ordered Mg0.5Zn0.5Cl2 (C2/m) (+3.6% equibiaxial strain in (100)) was studied in PBE+D3(BJ) (remark: doubtful), where its hole effective mass (harmonic mean over directions) equals 1.191 m₀.

In3GaAl2N6 (indium gallium aluminum nitride) (P3m1) was studied in PBE, where its hole effective mass (harmonic mean over directions) equals 0.324 m₀.

Within PBEsol, Sn3SiC4 (P-43m) (-0.5% biaxial strain in the (001) plane) is found to have a hole effective mass (harmonic mean over directions) of 0.495 m₀, an E_strained − E_unstrained of 0.615 meV per atom and a mean in-plane normal stress in the tension-positive convention of -1.299 GPa.

Within PBEsol, GeSi2 (I-4m2) (ε = +2% along [001], all other strain components zero) is found to have a hole effective mass (harmonic mean over directions) of 0.161 m₀, an E_strained − E_unstrained of 3.648 meV per atom and a uniaxial tensile stress (negative in compression) of 2.804 GPa.

Within rev-vdW-DF2, ScBN2 (P3m1) (in the unit cell of AlBN2) (remark: doubtful) is found to have a hole effective mass (harmonic mean over directions) of 1.166 m₀.

Within PBE+D3(BJ), Ga4Te2SeS (P3m1) (remark: doubtful: the gap is so narrow that the bands may be inverted) is found to have a hole effective mass (harmonic mean over directions) of 0.235 m₀.

Within PBE, KBiTi2O6 (potassium bismuth titanium oxide) (Fm-3m) (P = 8 GPa) (remark: doubtful) is found to have a hole effective mass (harmonic mean over directions) of 1.403 m₀.

ordered W0.25Mo0.75S2 (Imm2) (+2% biaxial strain in (010), no Poisson relaxation) was studied in GFN1-xTB (tight binding), where its hole effective mass (harmonic mean over directions) equals 1.217 m₀.

Within WC, MgSnZn2O4 (P-42m) (at 12 GPa) (remark: doubtful) is found to have a hole effective mass (harmonic mean over directions) of 1.543 m₀.

AlBNAs (R3m) was studied in LDA (remark: doubtful: the gap is so narrow that the bands may be inverted), where its hole effective mass (harmonic mean over directions) equals 0.314 m₀.

M'-type YTaO4 (+3% biaxial strain in (100), no Poisson relaxation) was studied in LDA, where its hole effective mass (harmonic mean over directions) equals 1.868 m₀, its E_strained − E_unstrained equals 23.51 meV per atom and its mean in-plane normal stress in the tension-positive convention equals 9.887 GPa.

BaPbZr2O6 (barium lead zirconium oxide) (Pmm2) was studied in PBE (remark: doubtful), where its hole effective mass (harmonic mean over directions) equals 1.661 m₀.

Ta2O5 (tantalum oxide) (Cmmm) (+0.5% equibiaxial strain in (100)) was studied in PBE+rVV10L, where its hole effective mass (harmonic mean over directions) equals 2.184 m₀.

CaPbHfTiO6 (Pm) (at 6 GPa) was studied in PBEsol (remark: doubtful), where its hole effective mass (harmonic mean over directions) equals 0.848 m₀.

ordered MnS0.5Te0.5 (Pm) (under uniaxial strain of +0.75% in the [100] direction) was studied in PBEsol (remark: doubtful: the gap is so narrow that the bands may be inverted), where its hole effective mass (harmonic mean over directions) equals 0.502 m₀.

Within PBE, an atomically thin sheet of NbOBrI (ε_biax = +1.5% in plane) is found to have a hole effective mass (harmonic mean over directions) of 2.670 m₀, an E_strained − E_unstrained of 3.292 meV per atom and a mean in-plane 2D stress (positive = tensile) of 0.945 N/m.